Calculations on TaMo2O8 in Cm with r²SCAN+U yield a formation energy of -2.30 eV per atom.
Calculations on BiMoO$_4$ in Cmcm with r²SCAN+U yield a formation energy of -1.76 eV per atom.
With DFT (r2SCAN), we obtain for a random alloy of Cr1.5Fe1.5C in Pnma a formation energy of 0.17 eV per atom.
Calculations on the random-alloy phase of (Ga$_x$Al$_{1-x}$)$_2$O$_3$ (x = 0.375) in R$\bar{3}$c with DFT (r2SCAN) yield a formation energy of -2.83 eV per atom.
With DFT (r2SCAN), we obtain for the random-alloy phase of InN$_{1-x}$Sb$_x$ (x = 0.023) in P6$_3$mc a formation energy of -0.07 eV per atom.
Calculations on Nb$_3$SeI$_7$ in P3m1 with r²SCAN+rVV10 yield a formation energy of -0.74 eV per atom.
Calculations on AgAuO2 in C2/m with r²SCAN+rVV10 yield a formation energy of -0.19 eV per atom.
Calculations on CrPSe$_3$ in P2$_1$/m with r²SCAN+rVV10 yield a formation energy of -0.45 eV per atom.
Calculations on the random-alloy phase of Mg$_x$Cu$_{1-x}$WO$_4$ (x = 0.125) in P2/c with DFT (r2SCAN) (remark: The cell didn't keep the structure that is given, since it was strained by 7%, so its values are those of a distorted form) yield a formation energy of -1.90 eV per atom.
With DFT (r2SCAN), we obtain for Ag2SiO3 in P212121 a formation energy of -1.58 eV per atom.
Calculations on Sr$_2$RhNbO$_6$ in R$\bar{3}$ with DFT (r2SCAN) yield a formation energy of -2.68 eV per atom.
With r²SCAN+rVV10, we obtain for the random-alloy phase of PbSe$_{1-x}$S$_x$ (x = 0.622) in Fm$\bar{3}$m a formation energy of -0.67 eV per atom.
With DFT (r2SCAN), we obtain for the random-alloy phase of ZnSiAsP in I$\bar{4}$2d a formation energy of -0.33 eV per atom.
With r²SCAN+rVV10, we obtain for a random alloy of Pb0.244Sr0.756Se in Fm-3m a formation energy of -1.96 eV per atom.
With DFT (r2SCAN), we obtain for HfOs in Pm-3m a formation energy of -0.77 eV per atom. In the lab, it shows a formation enthalpy of -93.4 kJ/mol.
Calculations on BiInS$_2$ in C2/c with r²SCAN+rVV10 yield a formation energy of -0.54 eV per atom.